First-principles data

Compound	Space group	Case	Method	Result
(110) rock-salt sodium iodide surface	-	4.5 Å film	PBEsol	average distance from each atom to its closest neighbor 3.016 Å; separation of the film's two opposite outermost atomic planes 2.549 Å; shortest interatomic contact 3.016 Å
MnFeP2	Pmn21	-	PET-OMat-S (machine-learned potential)	ΔH_f -0.63 eV/atom